formula, symmetry, case, theory, remark, result
the Σ3 (11-1)/(-1-15)[1-10] asymmetric tilt grain boundary in fcc Cu, -, "pulled along its normal at 0 K with the lateral lattice held, 39-site bicrystal 2.5 Å across at its narrowest with boundaries 14 Å apart, 450 eV cutoff", DFT (PBEsol), not checked against measurements, last normal stress before it first gives way 14.9 GPa
Si3N4/GaN system (polar GaN orientations), -, Ga atom (bonded to 1 H at 1.81 Å and 4 N at 1.97 to 2.02 Å; bonded to the added H; 4.0 Å into the GaN from the interface at the N face (000-1) of GaN) at interstitial H (charge -1; 4.7 Å into the GaN from the interface at the N face (000-1) of GaN) in a stack, HSE06 ΔSCF, atoms' shifts narrowly missed their lab check; one small model of the interface, core-level Ga 2p binding-energy shift (relative to the mean line inside the GaN without the defect) -0.65 eV
amorphous In-Zn oxide (In:Zn = 1:2), -, "In atom (bonded to 6 O; 2.85 Å from the defect) at interstitial H (charge -1; as a hydroxyl; nearest metals In at 2.5 Å, In at 2.6 Å, In at 2.8 Å, In at 2.9 Å and In at 3.3 Å)", r2SCAN meta-GGA, "such values missed their lab check, which had only other elements; a learned potential made the glass; metals trap two of the electrons, and in HSE06 such forms are almost never as stable as charge +1; includes a lasting rearrangement of the glass", quadrupole coupling C_Q of ¹¹⁵In -148 MHz; field-gradient asymmetry η 0.76
elementary step SiCl4* → SiCl3* + Cl* on Mo3Si(110) (Si termination) with CO pre-adsorbed at 3.0 per nm², -, surface cell area 1.35 nm², RPBE//rev-vdW-DF2, "DFT didn't follow the whole path; the reactant is unbound in this method, so this means little", activation barrier from the adsorbed reactant 0.67 eV
Mo, Im-3m, "Si_Mo + N_i defect complex, 108-atom host supercell, defects separated by 1.76 Å, no host atom adjacent to both, 5 molybdenum atoms next to the nitrogen", RPBE on rescaled r2SCAN geometries, "not checked against measurements; the interaction reaches far, so further shells and periodic images may matter", binding energy (positive if they attract) 0.603 eV
antiparallel bilayer of Bi2SeTe2 sliding from AbCaB CbAcB to AbCaB AcBaC stacking, -, "stacking notation starts at the bottom, capitals mark anions", r2SCAN+rVV10, not checked against measurements, 2D elastic constant C11 of one layer 66.6 N/m; 2D elastic constant C12 of one layer 16.4 N/m
Al3Ni2, P-3m1, "free-standing [10-10] NW (diameter 0.47 nm), 9 atoms per unit cell, composition Al5Ni4", r2SCAN meta-GGA, "partly reconstructed from the ideal cut; magnetic here, unlike the bulk, perhaps spuriously; functionals differ widely on its moments; its moments gain little, and may vanish with more k-points", density of states at the Fermi level 0.438 states/(eV atom)
Al2Cu, I4/mcm, "C_i-F_i defect pair, modelled in a 96-site supercell of the θ phase", PBEsol on rescaled r2SCAN geometries, "not checked against measurements; the interaction reaches far, so further shells and periodic images may matter; only an order of magnitude, with no vibrational entropy", "log10 of the equilibrium pairing constant (the pairs' concentration over the product of the lone atoms', all per host atom, in dilute solution at 100 °C) 4.2; log10 of the equilibrium pairing constant (the pairs' concentration over the product of the lone atoms', all per host atom, in dilute solution at 400 °C) 2.9"
cubic ZnSe, -, "Na at an interstitial site, at the lowest point of the migration energy curve", DFT (PBEsol), not checked against measurements, "isotropic principal value of the elastic dipole (positive if it expands the crystal) (charge +1, Fermi level at the valence band top) 7.2 eV"
"hydroxylated α-cristobalite SiO2(101) (single silanols, 4.9 OH/nm²)", -, "band of the C-C stretch of CH3 bonded to C (one mode per cell) at the reacting site after the step Hf-O-H* + ZnEt2 → Hf-O-ZnEt* + C2H6 (earlier: HfCl4 binds at O-H and loses Cl as HCl, then H2O replaces the grafted group's Cl with OH, releasing HCl (three times)), cell area 1.6 nm²", r2SCAN+rVV10, not checked against measurements; the product may have lower forms, "infrared intensity (per cell, field normal to the surface) 0.0 km/mol"
gas-phase reaction Nb(CH3)3Cl2 → Nb(CH3)3Cl + Cl, -, -, a collision-limit estimate on CCSD(T)//PBE0-D3(BJ) with Lindemann falloff, not checked against measurements, "log10 of an upper bound on the rate constant in s⁻¹ (300 °C, in 100 Pa of N2) -16.1"
SiI3OCH(CH3)2* → CH3CH(CH3)O* + SiI3* on the Si-terminated C49-TiSi2(021) surface (a < c < b), -, -, harmonic transition-state theory on RPBE//rev-vdW-DF2, "the surface itself rearranges; an adsorbate has partly split; only an estimate, as no saddle converged; further bonds break past the saddle", "log10 of the backward rate constant in s⁻¹ (300 °C, per site at unit coverages) 2.1"
an extra Ti atom in amorphous Mo2C, -, "relaxed from the largest voids, mean over sites", r2SCAN meta-GGA, a learned potential made the glass, Bader charge of Ti (at rest) 1.33 e; Bader volume of Ti (at rest) 9.0 Å³; magnetic moment of Ti (at rest) 0 μB; distance from Ti to its nearest atom (at rest) 2.09 Å
"hydroxylated monoclinic HfO2(001), with 7.6 bridging OH per nm²", -, "reaction O-H* + O-BCl2* → (O)2BCl* + HCl (later ligand exchange; following O-H* + BCl3 → O-BCl2* + HCl; the grafted B is bonded to two O of the surface), 1.06 nm² supercell", r2SCAN+rVV10, the saddle covers only part of the step, "change in the cell's outward dipole (at the transition state, from the surface before the step) -0.08 e Å"
polar orthorhombic (Pca21) HfO2 with Y on 6.25% of the cation sites and compensating vacancies on 1.56% of the O sites, -, "(111) film, -2% biaxial strain, Hf30Y2O63 SQS cell, homogeneous polarization switching via the tetragonal phase", DFT-LDA, not checked against measurements, "switching barrier 51.0 meV per formula unit; energy of the reversed state relative to the start, with the dopants left in place 18.9 meV per formula unit; spontaneous polarization (half the charge switched along c) 54.5 μC/cm²"
wurtzite ZnO, P63mc, "complex formed by S on the O site and a Zn monovacancy, charge +1, spin 1/2, about C1 symmetry, nucleus: O with 3 Zn at 1.94 to 1.96 Å, 2.44 Å from the atom with the most spin", HSE06 hybrid DFT, -, isotropic ¹⁷O hyperfine coupling a -106 MHz; axial ¹⁷O hyperfine coupling b (A∥ = a + 2b) -45.5 MHz; quadrupole coupling eQVzz/h of ¹⁷O -3.08 MHz; field-gradient asymmetry η 0.21; net spin on the atom (in its Voronoi cell) 0.282 electrons; net s spin on the atom (in its PAW sphere) 0.014 electrons
CdMg3Te4, P-43m, "W at an interstitial site, chemically ordered alloy", DD-RSH-CAM, "a lower state may be missing; spin-orbit coupling matters here, and is left out; less sure for a partly filled d or f shell; this method missed its lab check", transition level above valence band (+3/+2) 0.98 eV; transition level below conduction band (+3/+2) 2.38 eV
diffusion of the interstitial Al along the (11-21) twin boundary in WC-type TaN, -, -, DFT (PBEsol), not checked against measurements; some host atoms leave their sites in the lowest form; may depend on the cell's width, "migration barrier (along [1-100]) 2.80 eV; migration barrier in the easiest direction minus the bulk's 0.13 eV; migration barrier in the easiest direction minus the bulk's, plus the segregation energy -5.78 eV"
2H-MoS2 (P63/mmc) substitutionally doped with arsenic to 5.8×10²⁰ cm⁻³ (1.56% of the sulfur sites), -, "layered bulk crystal, periodic neutral dopants, pristine r2SCAN+rVV10 cell, no SOC", HSE06 on r2SCAN+rVV10 geometries, not checked against measurements, energy of the conduction valley at K relative to the valley between Γ and K (undoped host) -0.001 eV; change on doping in the energy of the conduction valley at K relative to the valley between Γ and K 0.018 eV
initial complex formed between Ti(CH3)Cl3 and HCOOH in the gas phase before protolytic cleavage to Ti(HCOO)Cl3 and CH4, -, multiplicity = 1, ωB97X-D3(BJ), -, Ti-C distance (bond that the reaction breaks) 2.04 Å; Ti-C Mayer bond order (bond that the reaction breaks) 1.19; H-O distance (bond that the reaction breaks) 0.99 Å; H-O Mayer bond order (bond that the reaction breaks) 0.87; Ti-O distance (bond that the reaction forms) 2.21 Å; Ti-O Mayer bond order (bond that the reaction forms) 0.28
VN, P-6m2, Cr diffusing interstitially, r2SCAN meta-GGA, not checked against measurements, migration barrier (along [001]) 1.10 eV; upper bound on the migration barrier (in all three dimensions) 1.64 eV; solution energy at the highest saddle (against bulk Cr) 10.11 eV
clean AlN(10-10), -, "surface N atom (bonded to 2 Al, and to Ta of the adsorbate; 0.3 Å above the adsorbate-free surface's top heavy atom) beside reacted TaCl5 (split into Cl4Ta (on Al and N) and Cl (on Al)), θ = 1.08 nm⁻²", HSE06 ΔSCF on r2SCAN+rVV10 geometries, "its lab check passed, but had no case like this; other products may be lower", "core-level N 1s binding energy (from the vacuum level of the adsorbate-free surface, calibrated to one measured line) 401.79 eV; core-level N 1s binding-energy shift (relative to the substrate's own line) 0.67 eV"
a-HfO2/a-In2O3 stack, -, "O vacancy with 2 La in place of 2 Hf beside it (charge 0; 1.6 Å into the amorphous HfO2 from the interface; nearest its centre are La at 1.7 Å, La at 1.7 Å and O at 2.0 Å) in a stack", PBEsol on HSE06 geometries, atoms' shifts narrowly missed their lab check; one small model of the interface; includes a wider rearrangement of the stack, "initial-state O 1s binding-energy shift caused by the defect (one atom 3.8 Å from the defect's centre, the higher in value of 2 sorts there) -0.13 eV; initial-state O 1s binding-energy shift caused by the defect (one atom 3.9 Å from the defect's centre) -0.14 eV; initial-state In 3d binding-energy shift caused by the defect (one atom 3.9 Å from the defect's centre) 0.38 eV; initial-state Hf 4f binding-energy shift caused by the defect (one atom 3.9 Å from the defect's centre) 0.21 eV; initial-state O 1s binding-energy shift caused by the defect (one atom 4.1 Å from the defect's centre) 0.08 eV; initial-state Hf 4f binding-energy shift caused by the defect (one atom 4.7 Å from the defect's centre) -0.05 eV"
reactant complex of the gas-phase abstraction Ni(tmeda)Cl2 + F → Ni(CH3N(CH3)CH2CHN(CH3)CH3)Cl2 + HF, -, doublet; tmeda: tetramethylethylenediamine, ωB97M-V//ωB97X-D3(BJ), not checked against measurements; spin-contaminated, enthalpy at 298 K relative to the separated reactants -183.1 kJ/mol